With DFT-HSE06, we obtain for the Si vacancy near the interface of a SiO2 layer on 4H-SiC(11-20) (in 4H-SiC, 6.8 Å from interface 1, site coordinated by 4 C) (remark: one site in one model; the defect moves or rebonds away from this site; this method missed its lab check) a Hubbard U of the defect level, U_eff, with q = +1 as the middle charge state of 0.92 eV, a Hubbard U of the defect level, U_eff, with q = 0 as the middle charge state of 0.02 eV and a Hubbard U of the defect level, U_eff, with q = -1 as the middle charge state of 0.36 eV.
With DFT-r2SCAN, we obtain for N interstitial near the SiO2/Si3N4 interface (1.2 Å deep in the amorphous SiO2 measured from interface #1, number of bonds: 1 to N for charge +3 e, 3 to Si for charge -3 e) (remark: one site in one model; its rebonding leaves an atom further out short of a bond; the defect moves or rebonds away from this site; not converged with the cell's size; its depth differs with its charge; the same calculation in HSE06 missed its lab check) a Hubbard U of the defect level, U_eff, with q = +1 as the middle charge state of 0.26 eV.
With HISS, we obtain for O interstitial near the amorphous Al2O3/amorphous In3GaZn2O8 interface (6.2 Å from interface 2 inside amorphous In3GaZn2O8, coordinated by 1 In + 2 O in the +2 charge state and by 2 In + 1 Zn in the -2 state) (remark: one site in one model; not converged with the cell's size; the same calculation in HSE06 missed its lab check) a Hubbard U of the defect level, U_eff, with q = +1 as the middle charge state of 0.04 eV.
With DFT-HSE06, we obtain for V_N near the Al2SiO5/GaN(0001) interface (4.1 Å into the GaN from interface 1 (Ga-face (0001) GaN against Al2SiO5), site bonded to 4 Ga) (remark: one site in one model; this method missed its lab check) a Hubbard U of the defect level, U_eff, with q = +2 as the middle charge state of -0.07 eV, a Hubbard U of the defect level, U_eff, with q = +1 as the middle charge state of 2.57 eV and a Hubbard U of the defect level, U_eff, with q = 0 as the middle charge state of 0.10 eV.